Simulation summary

C2 Hf1 N2 Ta1 Ti2 (space group Cm, monoclinic), 1 + 1 superlattice
functional: r2SCAN
mean atomic volume: 11 Å³/atom